Simulation summary

## Bi2SSe2 [Pnma]
DFT-HSE06 results
lattice constant a: 12.05 Å
lattice constant b: 4.076 Å
lattice constant c: 11.44 Å
density: 7.186 g/cm³
mean distance to the nearest neighbour: 2.705 Å
shortest distance between two atoms: 2.668 Å

## Ti2Ni3Si4 [P-3m1], Zr substitutional on Ti, 1 out of 8
DFT-r2SCAN results
lattice constant a: 3.812 Å
lattice constant c: 10.17 Å
mean distance from the doped site to its 3 nearest neighbours: 2.477 Å
change in volume per atom: 1.220 %

## brownmillerite-type Ca2Al2O5, Nb substitutional on Ca, 1 out of 8
DFT-HSE06 results
lattice constant a: 14.26 Å
lattice constant b: 5.418 Å
lattice constant c: 5.255 Å
mean distance from the doped site to its 7 nearest neighbours: 2.404 Å
change in volume per atom: -0.052 %

## PdCu6 [R-3m], Pt substitutional on Cu (site 3 of 3), 1 out of 24
DFT-r2SCAN results
lattice constant a: 4.090 Å
lattice constant c: 17.65 Å
mean distance from the doped site to its 14 nearest neighbours: 2.707 Å
change in volume per atom: 1.168 %

## MgPd2Au5 [Pbam]
DFT-r2SCAN results
lattice constant a: 5.740 Å
lattice constant b: 11.48 Å
lattice constant c: 4.048 Å

## K2RuO2F4 [C2/m]
DFT-r2SCAN results
lattice constant a: 9.631 Å
lattice constant b: 5.915 Å
lattice constant c: 4.609 Å

## Mn2FeAl3 [P4/mmm], Tl substitutional on Al (13-fold site), 1 out of 12
DFT-r2SCAN results
lattice constant a: 2.883 Å
lattice constant c: 9.774 Å
mean distance from the doped site to its 13 nearest neighbours: 2.760 Å
change in volume per atom: 4.310 %

## Zr4AgZn [P4/mmm]
DFT-r2SCAN results
lattice constant a: 3.278 Å
lattice constant c: 11.63 Å
density: 7.152 g/cm³
mean distance to the nearest neighbour: 2.968 Å
shortest distance between two atoms: 2.907 Å

## Mg3CdSn2O8 [C2/m]
DFT-r2SCAN results
lattice constant a: 10.63 Å
lattice constant b: 6.278 Å
lattice constant c: 6.173 Å

## IrNiCu2Al4 [Cmm2], Ag substitutional on Ir, 1 out of 4
DFT-r2SCAN results
lattice constant a: 5.223 Å
lattice constant b: 7.726 Å
lattice constant c: 5.198 Å
mean distance from the doped site to its 12 nearest neighbours: 2.704 Å
change in volume per atom: 1.308 %

## Ir3Cu [P4/mmm]
DFT-r2SCAN results
lattice constant a: 2.719 Å
lattice constant c: 7.365 Å

## V2Mo2Al3 [R-3m], W substituting for Mo, 1 in 8
DFT-r2SCAN results
lattice constant a: 4.342 Å
lattice constant c: 18.60 Å
mean distance from the doped site to its 14 nearest neighbours: 2.840 Å
change in volume per atom: 0.060 %

## Ti3AlC [Pm-3m], As substitutional on Al, doped with 14.3% arsenic
DFT-r2SCAN results
lattice constant a: 4.161 Å
mean distance from the doped site to its 12 nearest neighbours: 2.916 Å
change in volume per atom: -0.430 %

## HfMn4Al [F-43m]
DFT-r2SCAN results
lattice constant a: 6.784 Å

## Ca6Mg5Al [C2/m], Zn substituting for Mg (site 1 of 3), 1 in 10
DFT-PBEsol results
lattice constant a: 9.427 Å
lattice constant b: 16.36 Å
lattice constant c: 5.442 Å
mean distance from the doped site to its 14 nearest neighbours: 3.529 Å
change in volume per atom: -1.875 %

## B1 CeN, P substitutional on N, doped with 12.5% phosphorus
DFT-PBEsol results
lattice constant a: 5.082 Å
mean distance from the doped site to its 6 nearest neighbours: 2.656 Å
change in volume per atom: 5.701 %

## SrAu3Zn2 [P6/mmm], Al substitutional on Zn, 1 out of 12
DFT-r2SCAN results
lattice constant a: 5.868 Å
lattice constant c: 4.055 Å
mean distance from the doped site to its 6 nearest neighbours: 2.617 Å
change in volume per atom: 0.164 %

## InMnF3 [Ama2]
DFT-HSE06 results
remark: not the ground state
lattice constant a: 4.044 Å
lattice constant b: 14.11 Å
lattice constant c: 7.164 Å
density: 3.684 g/cm³
mean distance to the nearest neighbour: 2.064 Å
shortest distance between two atoms: 1.981 Å

## In2Si2O7 [Fd-3m], Hg substituting for In, 1 in 8
DFT-r2SCAN results
lattice constant a: 9.474 Å
mean distance from the doped site to its 2 nearest neighbours: 2.151 Å
change in volume per atom: 1.032 %

## VCrPt2 [P4/mmm]
DFT-PBEsol results
remark: doubtful
lattice constant a: 2.666 Å
lattice constant c: 3.831 Å
density: 15.03 g/cm³
mean distance to the nearest neighbour: 2.666 Å
mean distance from V to its 12 nearest neighbours: 2.680 Å
mean distance from Cr to its 12 nearest neighbours: 2.680 Å

## Pt3Cu2Al3 [P4mm]
DFT-r2SCAN results
lattice constant a: 3.953 Å
lattice constant c: 7.308 Å
density: 11.54 g/cm³
mean distance to the nearest neighbour: 2.528 Å
mean distance from Cu to its 12 nearest neighbours: 2.735 Å

## Zr2Nb2C3 [R-3m]
DFT-r2SCAN results
lattice constant a: 3.225 Å
lattice constant c: 31.66 Å
density: 7.063 g/cm³
mean distance to the nearest neighbour: 2.259 Å
shortest distance between two atoms: 2.248 Å

## HfZr3WC5 [R3m], Nb substitutional on Hf, 1 out of 4
DFT-r2SCAN results
lattice constant a: 3.266 Å
lattice constant c: 39.89 Å
mean distance from the doped site to its 6 nearest neighbours: 2.268 Å
change in volume per atom: -0.222 %

## TaW3Se6Te2 [P3m1], Cl substitutional on Se (site 6 of 6), 1 out of 18
r2SCAN+D3(BJ) results
lattice constant a: 3.395 Å
lattice constant c: 26.45 Å
mean distance from the doped site to its 3 nearest neighbours: 2.520 Å
change in volume per atom: -0.312 %

## Pt3Pd5 [R-3m], Ni substitutional on Pd (site 3 of 3), 1 out of 20
DFT-r2SCAN results
lattice constant a: 5.528 Å
lattice constant c: 13.58 Å
mean distance from the doped site to its 12 nearest neighbours: 2.729 Å
change in volume per atom: -0.322 %

## Zr2Ni2GeSb [I-42d]
DFT-r2SCAN results
lattice constant a: 5.997 Å
lattice constant c: 11.95 Å
density: 7.640 g/cm³
mean distance to the nearest neighbour: 2.557 Å
shortest distance between two atoms: 2.538 Å

## MoSeTe [Imm2]
r2SCAN+rVV10 results
lattice constant a: 3.422 Å
lattice constant b: 27.59 Å
lattice constant c: 5.907 Å

## Li4CuCl5 [R3m], Br substitutional on Cl (site 5 of 5), doped with 20% bromine
DFT-HSE06 results
lattice constant a: 3.919 Å
lattice constant c: 47.94 Å
mean distance from the doped site to its 4 nearest neighbours: 2.468 Å
change in volume per atom: 3.788 %

## RhPt5, thin film exposing the (100) face, film thickness ~10 Å
DFT-PBEsol results
lattice constant a: 3.894 Å
lattice constant b: 11.70 Å
mean distance to the nearest neighbour: 2.706 Å
height between the outermost atoms: 7.672 Å

## ScCu4Al [F-43m]
DFT-r2SCAN results
lattice constant a: 6.892 Å

## In2GaN3 [R3], Si substitutional on Ga (site 2 of 2), 1 out of 8
DFT-r2SCAN results
lattice constant a: 5.913 Å
lattice constant c: 16.68 Å
mean distance from the doped site to its 4 nearest neighbours: 1.803 Å
change in volume per atom: -0.437 %

## BaCaZn [P4/mmm]
DFT-r2SCAN results
lattice constant a: 3.928 Å
lattice constant c: 14.26 Å
density: 3.663 g/cm³
mean distance to the nearest neighbour: 3.340 Å
shortest distance between two atoms: 3.270 Å